First-principles data

Calculations on ZnTi (P-6m2) with MACE-MPA-0 (machine-learned potential) yield an E_f of -0.02 eV atom⁻¹. Calculations on ScAlF₆ (#225) with PET-MAD-S 1.6 (machine-learned potential) yield an E_f of -4.08 eV atom⁻¹. With SevenNet-0 (machine-learned potential), we obtain for Ti₂CoAl₃ (#166) an E_f of -0.50 eV atom⁻¹. With GAM, we obtain for TiNbRu₄Al₂ (#123) an E_f of -0.70 eV atom⁻¹.